Formula, Space group, System, Functional, Remark, Result
"Sc/Ta co-substituted Pca2₁ HfO2 (Sc on 3.12% of cation sites, Ta on 3.12% of cation sites)", -, "no applied stress, one SQS realization with cell contents Hf30ScTaO64", DFT-PBEsol, not checked against measurements, B_H 219 GPa; polycrystalline shear modulus in the Hill approximation 113 GPa
gas-phase reaction C6H5NH2 + Si(NH2)(OSiH3)3 → NH3 + Si(OSiH3)3(NHC6H5), -, second reactant: a molecular model of an amino group on oxide; surface modeled: silicon oxynitride, ωB97X-D3(BJ), -, "bond length r(H–N) (reactant 1, reacting bond) 1.01 Å; first-reactant Mayer bond order for the H–N bond that undergoes reaction 0.98; Si–N bond length (reacting bond, second reactant) 1.70 Å; Si-N Mayer BO (reacting bond, reactant 2) 1.31; net atomic charge of the reacting Si in reactant 2 by Hirshfeld partitioning 0.58 e"
dissociation of ClF2 into ClF and F in the gas phase, -, -, r2SCAN-D4//ωB97X-D3(BJ), not checked against measurements, bond cleavage energy at 0 K 1.30 eV
the reaction CCHCHCCHC* → CCHCHC* + CHC* on Rh(111) precovered with 4.0 N per nm², -, 1.01 nm² cell, optB88-vdW//rev-vdW-DF2, "not checked against measurements; the layer rearranges into a higher form than its reference, and a lower one may exist", "reaction energy E_rxn, non-interacting separate adsorbates 0.42 eV"
Al2Cl6 adsorbed on α-cristobalite SiO2(101) with 4.9 single silanols per nm², -, "coverage 0.61 per nm², reacted: split into 2 × AlCl3 (on O), 2 Al-Cl bonds opened", ωB97M-V//r2SCAN+rVV10, the same calculation in r2SCAN+rVV10 missed its lab check; other products may be lower, "adsorption energy with surface reaction, referenced to the gas-phase molecule (exothermic negative) -1.93 eV"
gas-phase reaction Ti(NEt2)4 + H2S → Ti(NEt2)3(SH) + HNEt2, -, -, ωB97M-V//PBE0-D3(BJ), not checked against measurements, ΔH_rxn at 298 K -46.1 kJ/mol; reaction Gibbs free energy at 298 K and 1 bar -58 kJ/mol; reaction Gibbs free energy at 500 K and 1 bar -67 kJ/mol; reaction Gibbs free energy at 700 K and 1 bar -76 kJ/mol
amorphous oxide with a metal composition of In:Ga:Zn = 2:1:1, -, "O atom (bonded to 1 In, 1 Ga and 1 Zn; to 2 In, 1 Ga and 1 Zn without the defect; 3.42 Å from the defect) at an O vacancy holding one H (charge -1; as H on metal; the missing O was bonded to 1 In, 1 Ga and 1 Zn; nearest metals In at 2.2 Å, In at 2.6 Å, Ga at 3.3 Å, Zn at 3.6 Å and Ga at 3.8 Å)", DFT-r2SCAN, "not checked against measurements; a learned potential made the glass; it may ionize in a larger cell; metals trap two of the electrons, and in HSE06 such forms are almost never as stable as charge +1; includes a lasting rearrangement of the glass; without the cell's charged background, about 0.2 eV higher per unit of positive charge; with the core hole its sign may differ", initial-state chemical shift of the O 1s binding energy from its mean in the defect-free film -0.77 eV; change in the atom's initial-state O 1s binding energy on introducing the defect -0.54 eV
amorphous silicon oxycarbide with 9% C and no H (modelled as Si42C10O64), -, "one Cl2 molecule, at one cell's bottleneck, in a ring of 9 Si and 9 O atoms, centred 2.43 Å from the nearest atom of the undisturbed glass, closest contact Cl to O 2.63 Å, at the transition state", r2SCAN+rVV10, "the glass is a bond-switching model; for the intact gas, which may also react with the glass", harmonic wavenumber ν̃ of the highest-frequency guest mode in a rigid glass matrix 560 1/cm; 2nd largest harmonic wavenumber of the guest species with the host immobilized 220 1/cm; 3rd highest guest harmonic frequency in the frozen-host approximation 160 1/cm; 4th highest harmonic frequency from the guest-only partial Hessian 140 1/cm; 5th highest harmonic frequency from the guest-only partial Hessian 100 1/cm
gas-phase oxidative addition Ir(MeCp) + CH4 → IrH(MeCp)(CH3), -, -, PBE0-D3(BJ) on a saddle from the learned potential OrbMol-v2, not checked against measurements; DFT didn't confirm this saddle; strong spin-orbit coupling is left out, "transition-state electronic energy relative to the separated reactants (triplet path, step 1 of 2) 5.2 kJ/mol"
the reaction Al(CH3)2Cl* + CoCl2* → Al(CH3)2Cl2* + CoCl* on Al/Co-terminated CoAl(110), -, -, harmonic transition-state theory on r2SCAN+rVV10//rev-vdW-DF2, "the same calculation in rev-vdW-DF2 missed its lab check on barriers; the energy of spin polarization is rev-vdW-DF2's; close to its periodic image, so may depend on the cell's size; may be too high, as its change with spin is borrowed; only an estimate, as no saddle converged; the slab's lower magnetic state isn't used", log10 of the forward reaction rate per site in s⁻¹ at unit coverages and 200 °C 8.0; log10 of the forward reaction rate per site in s⁻¹ at unit coverages and 300 °C 8.7; log10 of the forward reaction rate per site in s⁻¹ at unit coverages and 400 °C 9.3
nitrogen-on-oxygen substitutional defect in amorphous indium-gallium-zinc oxide (In:Ga:Zn molar ratio of 1:1:4), -, "charge +1, as N bonded to an O, with O bonded to Ga at 1.83 Å, Zn at 2.43 Å, and N bonded to Ga at 1.93 Å, Zn at 1.93 Å, Ga at 1.95 Å", DFT-r2SCAN, a learned potential made the glass, d_O-N 1.497 Å; highest harmonic wavenumber of the defect with the host atoms frozen 877 1/cm; atoms-in-molecules (AIM) charge on that oxygen atom -0.89 e; atoms-in-molecules (AIM) charge on that nitrogen atom -0.92 e
Si, -, "substitutional C adjacent to an interstitial F atom, charge 0, spin 1/2, about Cs symmetry, nucleus: Si with 1 F at 1.75 Å and 3 Si at 2.33 Å, 3.54 Å from the atom with the most spin", PBEsol on HSE06 geometries, this charge is never the stable one; probably depends on the cell's size; the isotropic part lacks core polarization, isotropic part of the ²⁹Si hyperfine tensor -27.0 MHz; axial spin-dipolar term b of the ²⁹Si A-tensor (A∥ = a_iso + 2b) -0.96 MHz
CO adsorbed on Ni/Si-terminated NiSi(111), -, 1.16 nm² of surface per periodic cell, r2SCAN+rVV10//rev-vdW-DF2, "not checked against measurements; a forced packing, past saturation", "mean energy of adsorption per adsorbed species at 11.2 nm⁻² (more negative = stronger binding, zero = unbound) -0.85 eV"
Al at the Σ13 (320)[001] symmetric tilt grain boundary in fcc Cu, -, "substituting for Cu, 1.45 solute atoms per nm²", LAK + Landauer transport, the same calculation in r2SCAN missed its lab check on pure metals' clean boundaries; may not be converged, segregation-induced change in GB specific resistance 0.002 fΩ m²; resistance-area product 0.122 fΩ m²; average probability of electron reflection 12.4 %; Landauer conductance per unit cross-sectional area 1.017 ×10¹⁵ S/m²
gas-phase conversion of RhCl(CO)2 to Rh(SiHCl2)(CO)2 via silylation by SiH2Cl2 with release of HCl, -, -, ωB97M-V//ωB97X-D3(BJ), -, Eckart tunneling correction factor for the highest transition state at 100 °C 1; Eckart tunneling correction factor for the highest transition state at 200 °C 1; Eckart tunneling correction factor for the highest transition state at 300 °C 1; Eckart tunneling correction factor for the highest transition state at 400 °C 1
carbon substituting for silicon with added hydrogen close to the interface of SiO2 with the (0001) and (000-1) faces of 4H-SiC, -, "in the 4H-SiC, 0.8 Å away from interface 1 with SiO2, Si face (0001)", TASK, one site in one model; one charge is only metastable; the passivant doesn't stay bonded at the defect; includes a wider rearrangement of the stack; its depth differs with its charge; the same calculation in HSE06 missed its lab check, +3/+1 trap level above the valence band edge of 4H-SiC -0.52 eV; +2/+1 trap level above the valence band edge of 4H-SiC -1.67 eV
pristine aluminum (111) substrate, -, "surface Al atom (bonded to 9 Al, and to Mo of the adsorbate; 0.1 Å below the adsorbate-free surface's top heavy atom) beside the adsorbed product of the step MoO2Cl2 → MoO2Cl* + Cl*, surface concentration Γ = 0.91 nm⁻²", r2SCAN on r2SCAN+rVV10 geometries, not fully relaxed in its magnetic state; the product may have lower forms, net Bader charge of the aluminum atom in the ground state 0.49 e; Bader charge of Al with the core hole (hole charge included) -1.25 e
"antipolar orthorhombic (Pbca) Hf0.5Zr0.5O2 doped with 9.38 cat.% Mn, charge-compensated by oxygen vacancies on 4.69% of the O sites", -, "no applied stress, one SQS realization with cell contents Zr15Hf14Mn3O61", DFT-PBEsol, not checked against measurements, "energy difference from the polar Pca2_1 phase, E − E(Pca2_1) -13.8 meV per formula unit"
O-site vacancy in 1:2 In:Ga amorphous oxide (cation atomic ratio), -, "N = 180 atoms, sample 7", HSE06 (relaxed in HSE06), a learned potential made the glass; not checked against measurements, "migration energy for long-range transport measured from the global-minimum site, charge state +2 2.09 eV"
an isolated pair of neutral B and Xe atoms, -, "lowest electronic state found, relative to the separate atoms", scalar-relativistic Hartree-Fock, not checked against measurements, interaction energy at a separation of 1 Å 69.97 eV; interaction energy at a separation of 1.1 Å 48.22 eV; interaction energy at a separation of 1.2 Å 32.99 eV; interaction energy at a separation of 1.3 Å 22.46 eV; interaction energy at a separation of 1.4 Å 15.31 eV; interaction energy at a separation of 1.5 Å 10.52 eV
dissociative electron attachment to gas-phase VCl producing V⁻ and Cl, -, -, ωB97M-V//ωB97X-D3(BJ), not checked against measurements, thermochemical threshold at 0 K 3.82 eV
"ZrO2:Mn (Pca2₁, 3.12% cation-site substitution, 1.56% of O sites vacant for charge balance)", -, "σ = 0, Zr31MnO63 SQS (one configuration), monodomain, direction 1 = longest axis, direction 3 = +P defined from the fluorite structure", r2SCAN+rVV10, not checked against measurements, elastic stiffness constant C44 81 GPa; elastic stiffness constant C55 81 GPa; elastic stiffness constant C66 115 GPa
4H-SiC, -, "Al incorporated on the C sublattice, 4H structure, h site of the C sublattice, defect charge -1, 1 × 10^20 defects per cm³, scattering by free carriers omitted, mean over directions", HSE06 (partly with r2SCAN force constants) + T-matrix and Boltzmann transport, "the same calculation in r2SCAN missed its lab check on dopants that give free carriers; the defect's scattering is probably a little low; from a small supercell, whose images affect the defect strongly", phonon heat conductivity at a temperature of 200 K 373 W/mK; phonon heat conductivity at a temperature of 400 K 154 W/mK; phonon heat conductivity at a temperature of 600 K 103 W/mK
"MoSi2(10-11) surface reaction SiH3N(CH3)2* → SiH2N(CH3)2* + H* (hexagonal crystal structure, Si-terminated slab)", -, -, RPBE//rev-vdW-DF2, not checked against measurements; the surface itself rearranges, "reaction energy E_rxn, non-interacting separate adsorbates -0.98 eV"
ionizing collision of an electron with a free MnS2 molecule producing MnS + S⁺ + 2e, -, -, r2SCAN-D4//ωB97X-D3(BJ), not checked against measurements, thermochemical threshold at 0 K 13.48 eV
Ir, "Fm-3m, no. 225", "O_i migration, O2 atmosphere at 1 bar, treated as a dilute solid solution with no compound precipitation", PBEsol + harmonic transition-state theory on rescaled r2SCAN geometries and vibrations, the same calculation in r2SCAN missed its lab check on diffusivities, log10 permeability in atoms/(m·s) at 100 °C -46.6; log10 permeability in atoms/(m·s) at 400 °C -17.8; log10 permeability in atoms/(m·s) at 800 °C -4.5
reaction of the silicon oxynitride model cluster Si(NHSiH3)(OSiH3)(OH)-OSiH3 with HF in water to break the Si–O bond, -, "with 3 extra explicit water molecules and 1 M etchant, via an associative route", B3LYP-D4/C-PCM, this method missed its lab check, free energy rise between the two structures that determine the ωB97M-V barrier (25 °C) 62.0 kJ/mol
clean (111) surface of platinum, -, "MoCl5 adsorbed on a full inhibitor layer of bis(dimethylamino)dimethylsilane (bound by SiMe2(NMe2)2 → SiC6H17N2* + ½ H2; 1.2 per nm²), cell footprint 1.67 nm²", optB88-vdW//r2SCAN+rVV10, not checked against measurements; its electronic state is in doubt, energy change on adsorption of the intact molecule (negative if bound) -3.07 eV
Zr3Al4C6, "R-3m, no. 166", structure optimized with r2SCAN, LAK, -, "(ρ₀λ)_a, constant mean free path 28.2 ×10⁻¹⁶ Ω m²; product of bulk resistivity and electron mean free path for current along c, with constant mean free path 233 ×10⁻¹⁶ Ω m²; ρ×λ figure of merit (constant mean free path, from the isotropic average of the conductivity tensor) 39.9 ×10⁻¹⁶ Ω m²"
loss of Br⁻ from RuBr2(CO)2 on gas-phase electron attachment to leave neutral RuBr(CO)2, -, -, PBE0-D3(BJ)//ωB97X-D3(BJ), not checked against measurements, thermochemical threshold at 0 K -0.80 eV
amorphous In-Ga-Zn oxide (In:Ga:Zn = 2:1:2), -, "O atom (neighbours Ga at 1.80 Å (which has 4 O), In at 2.11 Å (5 O), In at 2.17 Å (5 O); 1.6 Å from the defect) at an O vacancy (charge +2; the missing O was bonded to 2 In, 1 Ga and 1 Zn; nearest metals Zn at 2.0 Å, Ga at 2.4 Å, In at 2.4 Å, In at 2.4 Å and Zn at 3.2 Å)", LAK on r2SCAN geometries, such values missed their lab check; a learned potential made the glass; includes a lasting rearrangement of the glass, ¹⁷O QCC (C_Q) 3.63 MHz; EFG asymmetry parameter η 0.81
the reaction CHC* → C2* + H* on Si-terminated tetragonal WSi2(112), -, -, rev-vdW-DF2, a much lower path may exist, TS C···H distance (bond cleavage) 1.55 Å; magnitude of the TS imaginary frequency with the slab atoms held fixed 1022 1/cm; net atomic Bader charges summed over the adsorbate in the transition state -2.18 e; zero-point vibrational energy correction to the forward reaction barrier -0.17 eV